First-principles data

rutile vanadium(IV) oxide, -3% axial strain in the [110] direction by PBEsol -> magnetic moment 0.33 μB per atom
Sr2MnBr6 [R-3, rhombohedral] by r²SCAN+rVV10 -> magnetic moment 0.56 μB per atom
Co3Si [Cmcm] by HSE06 (remark: doubtful: it relaxed to a cell whose proportions differ from the given one's by over 8%) -> magnetic moment 1.23 μB per atom
TiV2CrN4 [Cmmm, orthorhombic] by MS-B86bl -> magnetic moment 0.58 μB per atom
Ta2MnPd9 [I4/mmm, tetragonal], +1.2% axial strain in the [100] direction by PBEsol (remark: not the ground state) -> magnetic moment 0.41 μB per atom
Cu2CoGaSe4 [Fmm2, orthorhombic], collinear up-up-down state by vdW-DF2 -> magnetic moment 0.09 μB per atom
La4CoPdN4 [Cmmm, orthorhombic] by PBEsol -> magnetic moment 0.15 μB per atom
Fe5Pt4 [I4/mmm, tetragonal], AFM, alternating (001) planes by r2SCAN -> magnetic moment 0.00 μB per atom